First-principles data

Q: What does DFT (r2SCAN) give for a Ga atom (neighbours O at 1.80, 1.83 and 1.93 Å; H at 1.62 Å; nearest metal Ga at 3.08 Å; 1.62 Å from the defect) at an O vacancy holding one H (charge +1; as H on metal; the missing O was bonded to 1 In, 2 Ga and 1 Zn; nearest metals Ga at 1.8 Å, Zn at 2.1 Å, Ga at 2.3 Å, In at 2.4 Å and Ga at 3.5 Å) in a-InGaZnO (In:Ga:Zn = 1:4:1) (remark: not checked against measurements; a learned potential made the glass; without the cell's charged background, about 0.2 eV higher per unit of positive charge; with the core hole its sign may differ)?
A: The initial-state Ga 1s binding-energy shift (relative to its element's mean in the defect-free film) is 0.45 eV and the initial-state Ga 1s binding-energy shift (relative to the same atom without the defect) is 0.46 eV.

Q: What does DFT (r2SCAN) give for a Ga atom (bonded to 5 O; 2.85 Å from the defect) at interstitial H (charge -1; as a hydroxyl; nearest metals Ga at 2.4 Å, Ga at 2.4 Å, Ga at 2.6 Å, Ga at 2.6 Å and Ga at 2.6 Å) in amorphous Ga2O3 (a-Ga2O3) (remark: not checked against measurements; a learned potential made the glass; metals trap two of the electrons; includes a lasting rearrangement of the glass; without the cell's charged background, about 0.2 eV higher per unit of positive charge; with the core hole its sign may differ)?
A: The initial-state Ga 1s binding-energy shift (relative to its element's mean in the defect-free film) is 0.06 eV and the initial-state Ga 1s binding-energy shift (relative to the same atom without the defect) is -0.04 eV.

Q: What does DFT (r2SCAN) give for a Ga atom (bonded to 4 O; 3.28 Å from the defect) at an O vacancy (charge +2; the missing O was bonded to 2 Ga and 1 Zn; nearest metals Ga at 2.1 Å, Ga at 2.5 Å, Zn at 2.6 Å, Ga at 2.9 Å and Ga at 3.3 Å) in amorphous GaZnO_x (Ga/Zn = 5/1) (remark: not checked against measurements; a learned potential made the glass; includes a lasting rearrangement of the glass; without the cell's charged background, about 0.2 eV higher per unit of positive charge; with the core hole its sign may differ)?
A: The initial-state Ga 1s binding-energy shift (relative to its element's mean in the defect-free film) is 0.33 eV and the initial-state Ga 1s binding-energy shift (relative to the same atom without the defect) is 0.08 eV.

Task: estimate the DFT (r2SCAN) result for a Ga atom (bonded to 5 O and 1 H; to 6 O without the defect; 2.16 Å from the defect) at an O vacancy holding one H (charge +1; as H on metal; the missing O was bonded to 2 In and 2 Ga; nearest metals Ga at 1.9 Å, Ga at 2.2 Å, In at 2.4 Å, In at 2.4 Å and Zn at 3.5 Å) in a-InGaZnO (In:Ga:Zn = 2:3:1) (remark: not checked against measurements; a learned potential made the glass; without the cell's charged background, about 0.2 eV higher per unit of positive charge; with the core hole its sign may differ).
Answer: initial-state Ga 1s binding-energy shift (relative to its element's mean in the defect-free film) 0.02 eV and initial-state Ga 1s binding-energy shift (relative to the same atom without the defect) 0.35 eV

Q: What does DFT (r2SCAN) give for a Ga atom (bonded to 4 O; 3.58 Å from the defect) at interstitial H (charge -1; as H on metal; nearest metals Ga at 1.7 Å, Ga at 1.9 Å, In at 3.3 Å, Ga at 3.4 Å and Ga at 3.4 Å) in amorphous InGaO_x (In/Ga = 1/2) (remark: not checked against measurements; a learned potential made the glass; usually not the lowest form at this charge; without the cell's charged background, about 0.2 eV higher per unit of positive charge; with the core hole its sign may differ)?
A: The initial-state Ga 1s binding-energy shift (relative to its element's mean in the defect-free film) is 0.18 eV and the initial-state Ga 1s binding-energy shift (relative to the same atom without the defect) is -0.08 eV.

Task: estimate the DFT (r2SCAN) result for a Ga atom (bonded to 4 O; 3.67 Å from the defect) at an O vacancy with one H 2.2 Å away (charge -1; as H on metal; the missing O was bonded to 2 Ga and 1 Zn; the metals nearest to the vacant site are Ga at 1.2 Å, Zn at 1.9 Å, Ga at 2.4 Å, Ga at 2.7 Å and Zn at 3.1 Å) in amorphous Ga-Zn oxide (Ga:Zn = 2:1) (remark: not checked against measurements; a learned potential made the glass; metals trap two of the electrons; without the cell's charged background, about 0.2 eV higher per unit of positive charge; with the core hole its sign may differ).
Answer: initial-state Ga 1s binding-energy shift (relative to its element's mean in the defect-free film) -0.17 eV and initial-state Ga 1s binding-energy shift (relative to the same atom without the defect) -0.15 eV